Computed values

According to r²SCAN, V on W's site in amorphous W2C (mean over sites) (remark: a learned potential made the glass) has a Bader charge of V of 1.13 e, a Bader atomic volume of V of 9.6 Å^3, a local magnetic moment of V of 0 μ_B and a minimum interatomic distance to V of 2.09 Å.